Computed values

PBEsol run on VNbC (space group P3m1), +4.5% (11-20) biaxial strain finished: strain normal to the (11-20) plane = -2.303 %
PBEsol run on ordered Ge0.5Si0.5C (space group P3m1), +2.4% (11-20) biaxial strain finished: strain normal to the (11-20) plane = -0.691 %
PBE run on Hf2S (space group P6_3/mmc), +1% (11-20) biaxial strain finished: strain normal to the (11-20) plane = -0.842 %
PBEsol run on NbTiCrN3 (space group P3m1), +1% (11-20) biaxial strain finished: strain normal to the (11-20) plane = -0.687 %